Task: estimate the r2SCAN+rVV10 shifted to the HSE06 gap result for Rb6BrF5 (space group C2/m, #12).
Answer: E_onset (direct absorption, α = 1/μm) 6.40 eV, calculated offset of the absorption onset above the band gap 0.09 eV, E_onset (direct absorption, α = 10/μm) 7.78 eV, 589 nm absorption coefficient due to k-conserving transitions 0.00 per μm and photovoltaic efficiency limit of a 0.5 μm film from direct optical transitions 0.0 %

Task: estimate the r2SCAN+rVV10 shifted to the HSE06 gap result for K4La3BiS8 (space group R-3m).
Answer: E_onset (direct absorption, α = 1/μm) 3.76 eV, calculated offset of the absorption onset above the band gap 0.41 eV, E_onset (direct absorption, α = 10/μm) 3.91 eV, 589 nm absorption coefficient due to k-conserving transitions 0.00 per μm and photovoltaic efficiency limit of a 0.5 μm film from direct optical transitions 0.4 %

Q: What does r2SCAN shifted to the HSE06 gap give for zirconium tin oxide (ZrSnO4) (space group I-4m2, #119)?
A: The E_onset (direct absorption, α = 1/μm) is 5.47 eV, the calculated offset of the absorption onset above the band gap is 0.52 eV, the E_onset (direct absorption, α = 10/μm) is 6.07 eV, the 589 nm absorption coefficient due to k-conserving transitions is 0.00 per μm and the photovoltaic efficiency limit of a 0.5 μm film from direct optical transitions is 0.0 %.

Task: estimate the r2SCAN shifted to the HSE06 gap result for SrGaCmO4 (space group I4mm, #107).
Answer: E_onset (direct absorption, α = 1/μm) 5.24 eV, calculated offset of the absorption onset above the band gap 0.29 eV, E_onset (direct absorption, α = 10/μm) 5.63 eV, 589 nm absorption coefficient due to k-conserving transitions 0.00 per μm and photovoltaic efficiency limit of a 0.5 μm film from direct optical transitions 0.0 %

Task: estimate the r2SCAN shifted to the HSE06 gap result for BaC2 (space group C2/c).
Answer: E_onset (direct absorption, α = 1/μm) 3.96 eV, calculated offset of the absorption onset above the band gap 0.70 eV, E_onset (direct absorption, α = 10/μm) 4.75 eV, 589 nm absorption coefficient due to k-conserving transitions 0.00 per μm and photovoltaic efficiency limit of a 0.5 μm film from direct optical transitions 0.2 %

Task: estimate the r2SCAN+rVV10 shifted to the HSE06 gap result for francium chloride (FrCl5) (space group C2/m, #12).
Answer: E_onset (direct absorption, α = 1/μm) 3.63 eV, calculated offset of the absorption onset above the band gap 0.12 eV, E_onset (direct absorption, α = 10/μm) 3.74 eV, 589 nm absorption coefficient due to k-conserving transitions 0.00 per μm and photovoltaic efficiency limit of a 0.5 μm film from direct optical transitions 0.8 %

Q: What does r2SCAN shifted to the HSE06 gap give for LaAsO3 (space group P21/m, #11)?
A: The E_onset (direct absorption, α = 1/μm) is 4.13 eV, the calculated offset of the absorption onset above the band gap is 0.15 eV, the E_onset (direct absorption, α = 10/μm) is 4.96 eV, the 589 nm absorption coefficient due to k-conserving transitions is 0.00 per μm and the photovoltaic efficiency limit of a 0.5 μm film from direct optical transitions is 0.0 %.

Task: estimate the r2SCAN+rVV10 shifted to the HSE06 gap result for C8H5F2N3S (space group P21/c, #14).
Answer: E_onset (direct absorption, α = 1/μm) 3.63 eV, calculated offset of the absorption onset above the band gap 0.04 eV, E_onset (direct absorption, α = 10/μm) 3.70 eV, 589 nm absorption coefficient due to k-conserving transitions 0.00 per μm and photovoltaic efficiency limit of a 0.5 μm film from direct optical transitions 0.8 %

Task: estimate the r2SCAN shifted to the HSE06 gap result for SrNdIO6 (space group P-31c, #163) (remark: 4f levels left out).
Answer: E_onset (direct absorption, α = 1/μm) 4.98 eV, calculated offset of the absorption onset above the band gap 0.49 eV, E_onset (direct absorption, α = 10/μm) 5.38 eV, 589 nm absorption coefficient due to k-conserving transitions 0.00 per μm and photovoltaic efficiency limit of a 0.5 μm film from direct optical transitions 0.0 %

Q: What does r2SCAN+rVV10 shifted to the HSE06 gap give for Rb2HoYS4 (space group P2/m) (remark: 4f levels left out)?
A: The E_onset (direct absorption, α = 1/μm) is 3.90 eV, the calculated offset of the absorption onset above the band gap is 0.67 eV, the E_onset (direct absorption, α = 10/μm) is 3.96 eV, the 589 nm absorption coefficient due to k-conserving transitions is 0.00 per μm and the photovoltaic efficiency limit of a 0.5 μm film from direct optical transitions is 0.1 %.

Task: estimate the r2SCAN+rVV10 shifted to the HSE06 gap result for C7H19Cl2CuN3 (space group P-1, #2).
Answer: E_onset (direct absorption, α = 1/μm) 3.40 eV, calculated offset of the absorption onset above the band gap 0.02 eV, E_onset (direct absorption, α = 10/μm) 3.41 eV, 589 nm absorption coefficient due to k-conserving transitions 0.00 per μm and photovoltaic efficiency limit of a 0.5 μm film from direct optical transitions 0.8 %

Q: What does r2SCAN+U shifted to the HSE06 gap give for CoGeF6 (space group R-3)?
A: The E_onset (direct absorption, α = 1/μm) is 6.07 eV, the calculated offset of the absorption onset above the band gap is 0.87 eV, the E_onset (direct absorption, α = 10/μm) is 7.69 eV, the 589 nm absorption coefficient due to k-conserving transitions is 0.00 per μm and the photovoltaic efficiency limit of a 0.5 μm film from direct optical transitions is 0.0 %.

Q: What does r2SCAN shifted to the HSE06 gap give for Ca2AlTiSi2O9F (space group P-1, #2)?
A: The E_onset (direct absorption, α = 1/μm) is 4.90 eV, the calculated offset of the absorption onset above the band gap is 0.03 eV, the E_onset (direct absorption, α = 10/μm) is 5.11 eV, the 589 nm absorption coefficient due to k-conserving transitions is 0.00 per μm and the photovoltaic efficiency limit of a 0.5 μm film from direct optical transitions is 0.0 %.

Task: estimate the r2SCAN+U shifted to the HSE06 gap result for iron(II) dithionate (space group P-1, #2).
Answer: E_onset (direct absorption, α = 1/μm) 3.98 eV, calculated offset of the absorption onset above the band gap 0.17 eV, E_onset (direct absorption, α = 10/μm) 5.44 eV, 589 nm absorption coefficient due to k-conserving transitions 0.00 per μm and photovoltaic efficiency limit of a 0.5 μm film from direct optical transitions 0.1 %

Task: estimate the r2SCAN+rVV10 shifted to the HSE06 gap result for potassium lanthanum actinium sulfide (K3La2AcS6) (space group C2/m, #12).
Answer: E_onset (direct absorption, α = 1/μm) 3.79 eV, calculated offset of the absorption onset above the band gap 0.21 eV, E_onset (direct absorption, α = 10/μm) 3.91 eV, 589 nm absorption coefficient due to k-conserving transitions 0.00 per μm and photovoltaic efficiency limit of a 0.5 μm film from direct optical transitions 0.3 %

Q: What does r2SCAN shifted to the HSE06 gap give for Ba2V2TeO10 (space group Pbca, #61)?
A: The E_onset (direct absorption, α = 1/μm) is 4.36 eV, the calculated offset of the absorption onset above the band gap is 0.09 eV, the E_onset (direct absorption, α = 10/μm) is 4.62 eV, the 589 nm absorption coefficient due to k-conserving transitions is 0.00 per μm and the photovoltaic efficiency limit of a 0.5 μm film from direct optical transitions is 0.0 %.